At the r2SCAN meta-GGA level, GdMgZn2 [Fm-3m] shows a reflectivity (450 nm) of 49 %, a reflectivity (550 nm) of 56 %, a reflectivity (633 nm) of 54 % and a reflectivity (650 nm) of 52 %. According to r2SCAN meta-GGA, Mn2TaTi [Fm-3m, no. 225] has a reflectivity (450 nm) of 59 %, a reflectivity (550 nm) of 55 %, a reflectivity (633 nm) of 52 % and a reflectivity (650 nm) of 52 %. According to r2SCAN meta-GGA, ReAl6 [Cmcm] has a reflectivity (450 nm) of 55 %, a reflectivity (550 nm) of 54 %, a reflectivity (633 nm) of 55 % and a reflectivity (650 nm) of 55 %. According to r2SCAN meta-GGA, SnAl2MgBa [Imm2, no. 44] has a reflectivity (450 nm) of 58 %, a reflectivity (550 nm) of 55 %, a reflectivity (633 nm) of 52 % and a reflectivity (650 nm) of 52 %. At the r2SCAN meta-GGA level, TaHfC [P3m1, no. 156] shows a reflectivity (450 nm) of 40 %, a reflectivity (550 nm) of 46 %, a reflectivity (633 nm) of 45 % and a reflectivity (650 nm) of 45 %. According to r2SCAN meta-GGA, Zn3Ag4MgLa2 [P-4m2, no. 115] has a reflectivity (450 nm) of 51 %, a reflectivity (550 nm) of 65 %, a reflectivity (633 nm) of 69 % and a reflectivity (650 nm) of 67 %. According to r2SCAN meta-GGA, SrPd2ZnAl [I-4m2] has a reflectivity (450 nm) of 52 %, a reflectivity (550 nm) of 70 %, a reflectivity (633 nm) of 77 % and a reflectivity (650 nm) of 78 %. According to r2SCAN meta-GGA, Zn3PtCa2 [P6_3/mmc, no. 194] has a reflectivity (450 nm) of 56 %, a reflectivity (550 nm) of 59 %, a reflectivity (633 nm) of 59 % and a reflectivity (650 nm) of 59 %.